Simulation summary

[DFT (PBEsol)] α-cristobalite SiO2(101) with 4.9 single silanols per nm², band of the skeletal bend at CH bonded to two C and Hf (the lower in wavenumber of 2 such; 4 modes per cell) at the reacting site after the step O-H* + HfCp2Me2 → O-Hf(C5H5)2Me* + CH4, 1.6 nm² cell (remark: not checked against measurements; the product may have lower forms; rough, from few k-points): infrared intensity (per cell, summed over both in-plane directions) = 2.7 km/mol
[r2SCAN+rVV10] initially bare ZrN(100), after adsorbing 1.2 Cl per nm², 0.84 nm² cell: number of broken back bonds in the cell = 0
[HSE06 on r2SCAN geometries] amorphous InGaZnO4, O atom (bonded to 1 In, 1 Ga and 2 Zn; 3.46 Å from the defect) at an O vacancy holding one H (charge -1; as H on metal; the missing O was bonded to 2 In and 1 Zn; nearest metals In at 1.8 Å, In at 1.9 Å, Zn at 2.2 Å, Ga at 2.8 Å and Ga at 3.0 Å) (remark: such values missed their lab check; a learned potential made the glass; the structure isn't a minimum in HSE06; it may ionize in a larger cell; metals trap two of the electrons, and in HSE06 such forms are almost never as stable as charge +1): quadrupole coupling C_Q of ¹⁷O = 2.70 MHz
[DD-RSH-CAM] luzonite Ga0.75Al0.25As (space group P-43m), ruthenium-for-gallium substitution, an ordered alloy: highest stable charge = 1 e, lowest stable charge = -2 e
[DD-PBE0 on HSE06 geometries] m-hafnia, nitrogen-for-oxygen substitution complexed with a lanthanum-for-hafnium substitution, charge -1, spin 1/2, on the O site with 4 Hf at a mean 2.20 Å, about C1 symmetry, nucleus: Hf with 6 O at 2.04 to 2.32 Å and 1 N at 2.17 Å, 2.17 Å from the atom with the most spin (remark: this charge is never the stable one): net spin on the atom (in its Voronoi cell) = -0.003 electrons
[HSE06 on r2SCAN geometries] indium gallium oxide (amorphous, 3 In per 1 Ga), O atom (bonded to 3 In; to 3 In and 1 Ga without the defect; 3.20 Å from the defect) at an O vacancy (charge +2; the missing O was bonded to 2 In and 2 Ga; nearest metals Ga at 2.2 Å, Ga at 2.3 Å, In at 2.3 Å, In at 2.4 Å and Ga at 3.6 Å) (remark: such values missed their lab check; a learned potential made the glass): quadrupole coupling C_Q of ¹⁷O = 4.82 MHz
[LAK on r2SCAN geometries] gallium zinc oxide (amorphous, 5 Ga per 1 Zn), O atom (bonded to 1 Ga and 2 Zn at 1.83 to 1.94 Å), defect-free, quenched sample 5 (remark: such values missed their lab check; a learned potential made the glass): quadrupole coupling C_Q of ¹⁷O = 4.28 MHz
[dielectric-dependent range-separated hybrid r2SCAN] adjacent substitutional rhenium (on the molybdenum site) and oxygen (on the selenium site) in free-standing monolayer 2H-MoSe2 (remark: such values missed their lab check): transition level above valence band (+1/0) = 1.41 eV, transition level below conduction band (+1/0) = 1.02 eV, transition level relative to the vacuum level (+1/0) = -4.57 eV